Simulation summary

* tetragonal Rh4Cu5 in I4/mmm: PBEsol formation enthalpy 0.1 eV atom⁻¹
* AlP3, film with its surfaces parallel to the (10-11) planes, about 10 Å thick, with In for the outermost Al: HSE06 calculated smallest valence-to-conduction band gap at the same k-point 1.660 eV
* TiAl3 in I4/mmm, Cd substituting for Ti (site 2 of 2), 25% Cd: PBEsol near-Fermi-level density of states (DOS, window half-width ≈ 0.4 eV) 0.477 states/eV per atom
* monoclinic hafnium trisulphide (HfS3) in P21/m, Y dopant on a Hf site, 1 in 8: r2SCAN+D3(BJ) substitution energy E_sub 0.4 eV
* hexagonal VNiP in P-62m, Se dopant on a P site (3-fold site), 1 in 9: r²SCAN near-Fermi-level density of states (DOS, window half-width ≈ 0.4 eV) 0.876 states/eV per atom
* Al6PAs5 in Cm, neutral Al vacancy (site 3 of 4), 36-atom cell, from the pure elements: rSCAN (remark: doubtful: it includes the strain energy of another functional's geometry) defect formation energy 5.0 eV
* Ba2La2CoTe2O12 in R-3, neutral Co-on-La antisite, 38-atom cell: HISS calculated energy separation between the highest filled and lowest empty states 0.700 eV, total spin magnetic moment of the cell 10 μ_B, maximum local spin moment 3.154 μ_B
* EuHg3, film with its surfaces parallel to the (0001) planes, about 8 Å thick, with Y for the outermost Eu: r²SCAN near-Fermi-level density of states (DOS, window half-width ≈ 0.2 eV) 0.897 states/eV per atom, spin polarization near the Fermi level 2.87 %, maximum local spin moment 7.029 μ_B
* SrIr4Ga2Ge4 in I-42m, (001) surface, 4.5 Å film: r2SCAN+SOC (remark: doubtful: it includes the strain energy of another functional's geometry) surface energy σ 1.7 J m-2
* monoclinic In2S2Se(001) slab in C2/c, 11.9 Å film: PBEsol surface energy σ 0.1 J m-2
* trigonal Sc6IrTe2 in P31m, Se dopant on a Te site, 1 in 12: HSE06 near-Fermi-level density of states (DOS, window half-width ≈ 0.4 eV) 0.584 states/eV per atom
* monoclinic CoCr2Se4(001) slab in C2/m, 16.3 Å film: SOGGA net magnetic moment μ 1.0 μB per atom